Calculated properties

## palladium silicide (space group P-62m), vacancy-mediated migration of Li, on Pd's site, paired with a vacancy of Pd
PBEsol on r²SCAN geometries results
remark: not checked against measurements; the whole cell distorts, so it may depend on the cell's size; activation energies built on it missed their lab check
migration energy in the (001) plane: 1.49 eV
upper-bound activation energy for migration in three dimensions: 1.54 eV
peak energy of the highest impurity–vacancy exchange step, measured from the most strongly bound impurity–vacancy pair: 0.83 eV

## amorphous mixed oxide of indium, gallium and zinc in the atomic proportions 2:3:1, O atom (bonded to 1 In, 1 Ga and 1 Zn; 2.73 Å from the defect) at an O vacancy (charge +2; the missing O was bonded to 2 In and 1 Ga; nearest metals In at 1.7 Å, Ga at 2.1 Å, In at 2.5 Å, Ga at 2.8 Å and Zn at 3.0 Å)
LAK on r²SCAN geometries results
remark: such values missed their lab check; a learned potential made the glass; includes a lasting rearrangement of the glass
nuclear quadrupole coupling constant C_Q of ¹⁷O: 5.54 MHz

## second intermediate in the aqueous cleavage of the Sn-O bond of Sn(OH)3-OIn(OH)2(H2O) (a cluster model of an oxide of In, Ga, Zn or Sn, such as IGZO or ITO) by HF with H3O⁺, 3 further explicit waters, etchant at 1 mol/L, its parts already together, a path on which the metal first binds the new group; at this point: with the bond whole and a new group other than water on the metal
B3LYP-D4/C-PCM results
Sn–O_LG distance (LG: leaving group): 2.477 Å
interatomic distance between Sn and F in the new bond: 2.019 Å
entering group–reaction centre–leaving group bond angle: 79 degrees

## MgO (space group Fm-3m), N on O's site next to N on O's site, charge +3, spin 1/2, about C2v symmetry, nucleus: N with 1 N at 1.19 Å and 6 Mg at 2.17 to 2.54 Å, part of the defect and with the most spin
r²SCAN on HSE06 geometries results
remark: in a test radical the isotropic part was over 25% off the all-electron value
a_iso(¹⁴N): 17.4 MHz
¹⁴N anisotropic hyperfine constant b (A∥ = a + 2b): 26.1 MHz

## Si3N4/Si(001), Si vacancy (charge -2; 9.3 Å into the Si from the interface; nearest its centre are Si at 1.2 Å, Si at 2.1 Å and Si at 2.1 Å) in a stack
PBEsol on HSE06 geometries results
remark: atoms' shifts narrowly missed their lab check; one small model of the interface
defect-induced Si 2p BE shift in the initial-state approximation (one atom, 3.7 Å from the defect center): -0.38 eV
defect-induced Si 2p BE shift in the initial-state approximation (one atom, 3.8 Å from the defect center): -0.58 eV
defect-induced initial-state Si 2p binding-energy shift averaged over 5 atoms 3.9 Å from the defect center: -0.59 eV
defect-induced Si 2p BE shift in the initial-state approximation (one atom, 4.2 Å from the defect center): -0.43 eV

## rutile TiO2 with 2 La for Ti and 1 O vacancy in 8 formula units, lowest arrangement found, (001) film at +2% biaxial strain, space group P1, the ideal rutile cell's axes a ≤ b
r²SCAN+rVV10 results
remark: this method missed its lab check; the rutile cell is partly reconstructed; r2SCAN+rVV10 missed a lab check of how strain shifts anatase's soft mode; undoped rutile TiO2 comes out much too soft
soft-mode frequency along the a axis: 171 cm-1

## the reactant complex of the gas-phase reaction CoCp(CO) + Si(OOH)(OSiH3)3 → CoH(OOSi(OSiH3)3)Cp(CO), triplet; second reactant: a molecular model of a hydroperoxide; surface modeled: silica
ωB97X-D3(BJ) results
interatomic distance R(H-O) for the bond cleaved during the reaction: 0.98 Å
Mayer bond order of the reaction's scissile H–O bond: 0.92
d(Co–H) for the bond formed by the reaction: 2.73 Å
Mayer bond order (MBO) of the Co–H bond created during the reaction: 0.00
d(Co–O) for the bond formed by the reaction: 3.08 Å
Mayer bond order (MBO) of the Co–O bond created during the reaction: 0.00

## gaseous GeHBr, name: bromogermylene
binary-encounter-Bethe (BEB) theory on Hartree-Fock orbitals with an ωB97M-V threshold results
remark: this method missed its lab check
peak electron-impact total ionization cross section (TICS): 8.42 Å²

## interstitial oxygen in amorphous Ga2O3, at a site where it rests at charge 0 as a peroxide ion, with O bonded to Ga at 1.97 Å, Ga at 1.98 Å, and O bonded to Ga at 1.94 Å, Ga at 1.95 Å
DD-PBE0 results
remark: a learned potential made the glass; not checked against measurements, and a related check on crystals missed; a single hole may be bound too weakly; one site in one model; includes a lasting rearrangement of the glass
effective Hubbard correlation energy U of the defect: -0.82 eV

## thermal ALD of Rh on Rh(100) from [RhCl(CO)2]2, then O3, doses: 10 Pa for 2 s then 100 Pa for 10 s, with 5 s purges
a mean-field microkinetic model on RPBE//rev-vdW-DF2 (worse than guessing on published processes) results
remark: this model missed its lab check; the model has no sink for the precursor's carbon, so any that stays limits growth; saturation is unsure, as dense layers rebuild the surface; no growth of Rh, with solid RhO2 favoured; that may be false, as this functional puts deposition too far uphill
net Rh growth per cycle at 100 °C: 0.00 atoms/nm²

## W(CH3)6 + GeH4 → WH(CH3)5 + GeH3CH3 (gas-phase ligand exchange)
ωB97X-D3(BJ) results
S(products) − S(reactants) at 298 K and 1 bar: 31.6 J/(mol K)
ΔZPE of reaction: 2.0 kJ/mol

## reaction Al(Cp)* → Al* + (Cp)* on Al-terminated NiAl(100)
rev-vdW-DF2 results
remark: the barrier may be far too high, as the path may not begin at the reactant's lowest pose
dTS(Al-C), breaking bond: 2.66 Å
imaginary frequency of the transition state (magnitude, rigid slab): 27 cm-1
net adsorbate charge at the transition state from Bader analysis: -2.07 e
ZPE correction to Ea,fwd: 0.00 eV

## BP (F-43m) with 3.12% of the P atoms replaced by Se (1.3×10²¹ cm⁻³), periodic array of neutral dopants, at the undoped r2SCAN lattice, no spin-orbit coupling
DFT (r2SCAN) results
remark: the same calculation in HSE06 missed its lab check
computed dopant-induced band-gap change ΔEg between host-derived band edges: -0.015 eV

## reaction Ru(dmbd)(CO)3* → Ru(dmbd)(CO)2* + CO* on Al-terminated RuAl(100) precovered with 4.3 C2H5 per nm², 1.61 nm² cell, dmbd: 2,3-dimethylbutadiene
r²SCAN+rVV10//rev-vdW-DF2 results
remark: the same calculation in rev-vdW-DF2 missed its lab check on clean surfaces' barriers; the saddle has no imaginary mode on a rigid slab; it binds differently on the clean surface
transition-state energy relative to that on the clean surface, both referenced to the gas phase: 0.95 eV

## amorphous mixed oxide of indium, gallium and zinc in the atomic proportions 2:1:3, O atom (neighbours Ga at 1.93 Å (which has 5 O), Zn at 1.96 Å (4 O), Zn at 2.07 Å (5 O), In at 2.30 Å (6 O)), defect-free, quenched sample 5, 1 eV broadening, energy scale calibrated to ZnO's measured peak
LAK with a full core hole on r²SCAN geometries results
remark: such values missed their lab check; a learned potential made the glass
O K-edge onset energy (σ = 0.25 Mb): 532.02 eV
spectral centroid Ec of the oxygen K-edge absorption in the range 528 to 548 eV: 538.65 eV
X-ray absorption peak energy Ep (O K edge, 1st of 4 peaks): 534.3 eV
photon energy of O K-edge absorption peak 2 of 4: 537.4 eV
O K-edge XANES peak position (peak 3 of 4): 539.8 eV
O K-edge XAS peak position (4th of 4 peaks): 543.4 eV

## bare Si0.5Ge0.5(100), with buckled dimers (p(2×2)), C atom (in C4H12NSi; bonded to 3 H and N; one of 2 alike) of reacted SiMe2(NMe2)2 (split into C4H12NSi (on Ge and Si) and C2H6N (on Si)), coverage 0.82 per nm²
r²SCAN ΔSCF on r²SCAN+rVV10 geometries results
remark: not checked against measurements; one random arrangement of the alloy; other products may be lower
C 1s photoemission peak shift on the binding-energy scale, taking C coordinated to 3 H and one N in vapor-phase SiMe2(NMe2)2 as zero: -0.07 eV

## zinc blende gallium phosphide, substitutional As on the Ga site, charge -1, spin 1/2, about C3v symmetry, nucleus: As with 3 P at 2.40 to 2.42 Å, part of the defect and with the most spin
r²SCAN on HSE06 geometries results
remark: the isotropic part lacks core polarization; in a test radical the isotropic part was over 25% off the all-electron value
isotropic hyperfine coupling to arsenic-75: 1473 MHz
⁷⁵As anisotropic hyperfine constant b (A∥ = a + 2b): 113 MHz

## clean (110) surface of molybdenum, C atom (bonded to 2 H, C and Si) of intact adsorbed (3-aminopropyl)triethoxysilane, coverage 0.65 per nm²
r²SCAN on r²SCAN+rVV10 geometries results
Bader charge on C in the ground state: -0.78 e
final-state Bader charge of C, including the core-hole charge: -1.38 e
increase in the adsorbate's Bader electron population with the core hole (an overestimate of the charge transfer): 0.62

## β-Si3N4(0001) (NH2: 6.0 nm⁻², NH: 6.0 nm⁻²), band of the Si-N stretch of NH2 bonded to Hf and Si (the lower in wavenumber of 2 such; 2 modes per cell) at the reacting site before the step N-HfCl2(NH2)* + NH3 → N-HfCl(NH2)2* + HCl (earlier: HfCl4 binds at N-H and loses Cl as HCl, then NH3 replaces the grafted group's Cl with NH2, releasing HCl), 1.5 nm² cell
rev-vdW-DF2 results
remark: such values missed their lab check in r2SCAN+rVV10; less sure, as it couples to atoms that were held
intensity-weighted mean harmonic frequency: 748 cm-1

## adsorbed MoOI3 on the Mo–Si-terminated t-MoSi2(110) surface (t = tetragonal)
r²SCAN+rVV10//rev-vdW-DF2 results
remark: the same calculation in rev-vdW-DF2 missed its lab check
energy of adsorption (negative = exothermic): -5.56 eV
ΔE_form (ref. Mo(s), HI(g), H2O(g), H2(g)): -6.39 eV

## SiCl3OC(CH3)(CHC(CH3)(O))* → SiCl2OC(CH3)(CHC(CH3)(O))* + Cl* on Co/Si-terminated CoSi2(110)
harmonic transition-state theory on RPBE//rev-vdW-DF2 results
remark: DFT didn't follow the whole path
common logarithm of the rate constant of the back reaction in s⁻¹ per site, at 300 °C and unit coverages: 0.1
log10 of the reactive sticking probability at 300 °C: -15.8

## (0001) LaF3, ligand transfer F* + B(OCH3)3 → OCH3* + BF(OCH3)2, which hands OCH3 to a top La atom (originally bonded to 9 F), 1.33 nm² cell
RPBE//r²SCAN+rVV10 results
remark: r2SCAN+rVV10 missed its lab check on barriers; a higher saddle may lie on the way; a lower path may exist; the saddle covers only a later part of the step
activation energy from the adsorbed state: 1.08 eV
transition state energy with respect to the separated reactants: 1.39 eV

## bare Cu(111), C atom (in CH3; bonded to 3 H, and to Cu of the surface) of the adsorbed product of the step AlMe* → Al* + Me* (earlier: AlMe3 monomer dissociates at its bond to Me, then the fragment gives Me to the face), coverage 1.14 per nm²
PBEsol ΔSCF on r²SCAN+rVV10 geometries results
remark: not checked against measurements; the product may have lower forms
ΔBE(C 1s) vs. C bonded to 3 H and Al in AlMe3(g) (adsorbate-free surface work function added): -1.94 eV

## surface of amorphous HfO2, initially bare, where 2.5 O per nm² are each replaced by 2 Cl, recoil ejection of HfCl from the surface, kick along the outward normal to the group HfCl as a whole with ligands that it shared with its neighbours, which has 3 Hf-O, 3 Hf-Cl and 1 Cl-Hf bonds to the surface and whose Hf lies 3.63 Å below the highest atom, 1.19 nm² cell at 0 K, one trajectory after a recoil of 19.79 eV, the departing fragment being the kicked atoms with any ligands that hung on them, less any that have broken away
r²SCAN molecular dynamics results
remark: may be off, as the trajectory didn't conserve energy well; a learned potential made the glass
magnetic moment within the departing fragment's atomic spheres at 130.42 fs: 0.00 Bohr magnetons
magnetic moment within the departing fragment's atomic spheres at 163.42 fs: 0.00 Bohr magnetons
magnetic moment within the departing fragment's atomic spheres at 211.41 fs: 0.00 Bohr magnetons
magnetic moment within the departing fragment's atomic spheres at 256.41 fs: 0.00 Bohr magnetons
magnetic moment within the departing fragment's atomic spheres at 315.03 fs: 0.00 Bohr magnetons
magnetic moment within the departing fragment's atomic spheres at 361.02 fs: 0.00 Bohr magnetons

## ferroelectric o-phase (Pca21) ZrO2 (001) layer between two grounded Mo (110) contacts, 8 cation planes thick, bcc Mo strained to fit the film, abrupt single-domain model, polarization counted from cubic fluorite, with 1/2 F added for each outermost cation at its top interface, polarized toward the top interface
PBEsol on r²SCAN+rVV10 geometries results
remark: the same calculation in HSE06 missed its lab check
electron SBH at the interface on the tail side of the polarization vector: 1.18 eV
Schottky barrier for electrons ΦBn (P toward the contact): 1.31 eV
EF − EV at the interface that the polarisation points away from: 2.66 eV
hole injection barrier at the electrode to which the polarization points: 2.52 eV

## bixbyite indium oxide (space group Ia-3), substitutional Zr on the In site neighboring an interstitial F atom, charge +1, spin 1/2, on the In site with 6 O at a mean 2.19 Å, about C1 symmetry, nucleus: F with 1 Zr at 2.09 Å, 1 In at 2.17 Å and 1 O at 2.23 Å, part of the defect, 2.23 Å from the atom with the most spin
r²SCAN on HSE06 geometries results
remark: a lower, rearranged state exists; in a test radical the isotropic part was over 25% off the all-electron value
Fermi contact hyperfine constant for ¹⁹F: 149 MHz
¹⁹F axial hyperfine parameter (A∥ − a_iso)/2: 156 MHz

## clean (0001) surface of cobalt, C atom (bonded to H and 2 C, and to 2 Co of the surface; one of 2 alike) of intact adsorbed (benzene)(1,3-cyclohexadiene)ruthenium, coverage 1.19 per nm²
PBEsol ΔSCF on r²SCAN+rVV10 geometries results
remark: its lab check passed, but had no case like this; partly dissociated, with a bond stretched by over 18%
BE(C 1s) relative to the Fermi edge with single-line experimental calibration: 284.26 eV

## wurtzite zinc oxide, substitutional Cr on the Zn site, charge +1, spin 3/2, about Cs symmetry, nucleus: Cr with 4 O at 1.88 to 1.92 Å, part of the defect and with the most spin
r²SCAN on HSE06 geometries results
remark: transition-metal guests' couplings missed their lab check; the orbital term is left out, and may be large; in a test radical the isotropic part was over 25% off the all-electron value
isotropic ⁵³Cr hyperfine coupling constant: 23.9 MHz
chromium-53 anisotropic hyperfine coupling T (A∥ = a_iso + 2T): 3.64 MHz

## tantalum hemicarbide (space group P-3m1), N at a vacancy trap on the Ta sublattice, N next to 5 Ta and 1 C, host C displaced off the lattice sites, including the vacancy's formation, N taken from NH3 with release of H2, removed Ta referred to the pure element
PBEsol on rescaled r²SCAN geometries results
remark: not checked against measurements
dissolution energy neglecting zero-point vibrations: 4.10 eV
energy of solution corrected for zero-point vibrations using r2SCAN frequencies: 3.70 eV

## solid Ni(C9H21Si2)2 (C9H21Si2 has SMILES C[Si](C)(C)C=C[CH-][Si](C)(C)C), molecular crystal, space group P-1
r²SCAN+rVV10//rev-vdW-DF2 results
remark: the same calculation in rev-vdW-DF2 missed its lab check on differences between like compounds; melting and decomposition are ignored
log10 of the 25 °C saturation vapor pressure in Pa: -3.7
log10 of the 100 °C saturation vapor pressure in Pa: 0.5
log10 of the 150 °C saturation vapor pressure in Pa: 2.5
log10 of the 200 °C saturation vapor pressure in Pa: 4.0
sublimation temperature at 1 Torr vapor pressure: 413 K

## rhombohedral LaAlO3 (space group R-3c), N on O's site next to N on O's site, charge +4, C1 symmetry, atom: one of the defect's two N, with 1 N, 1 Al and 2 La as neighbours
DFT (r2SCAN) results
remark: the structure may be metastable in r2SCAN
largest principal self-force constant with all other atoms frozen: 134.2 eV/Å²
second-largest eigenvalue of the single-atom Hessian (all other atoms frozen): 6.92 eV/Å²
minimum principal value of the onsite force-constant tensor Φii (all other atoms clamped): 4.41 eV/Å²

## baddeleyite (zirconia), substitutional Ge on the Zr site neighboring substitutional Y on the Zr site, in its lowest form at each charge
hybrid DFT (HSE06) results
remark: the pair may not be bound; its two charges lie on unlike sites or axes; not checked against measurements
ε(-1/-3) − E_VBM at ΔV/V = -1.5% (hydrostatic): 4.208 eV
ε(-1/-3) − E_VBM at ΔV/V = +1.5% (hydrostatic): 3.956 eV
(-1/-3) charge transition level above the VBM at -2% biaxial strain in the (001) plane: 4.489 eV
(-1/-3) charge transition level above the VBM at +2% biaxial strain in the (001) plane: 3.725 eV
defect level E(-1/-3) − Ev, uniaxially stressed along [100] to -1% strain: 4.149 eV
defect level E(-1/-3) − Ev, uniaxially stressed along [100] to +1% strain: 3.995 eV